{"formula": "dissociation of Ru(acac)3* into Ru(acac)2* and acac* on Ru(0001) with 7.5 preadsorbed H atoms per nm²", "case": "1.59 nm² cell, acac: acetylacetonate", "xc": "harmonic transition-state theory on rev-vdW-DF2", "remark": "this method missed its lab check on clean surfaces' barriers; any barrier to entering the layer is left out; DFT didn't follow the whole path; may be too fast, as any rise to the separated fragments isn't counted", "log10 of the reactive uptake coefficient at 300 °C, excluding site blocking by the layer": 0.0}
{"formula": "monoclinic (P21/c) ZrO2 with Al on 12.5% of the cation sites and compensating vacancies on 3.12% of the O sites", "case": "stress-free, one quasi-random Zr28Al4O62 cell", "xc": "r2SCAN+rVV10", "mean Bader net atomic charge on aluminum [e]": 2.60, "mean Bader net atomic charge on zirconium [e]": 2.67, "mean Bader net atomic charge on oxygen [e]": -1.37}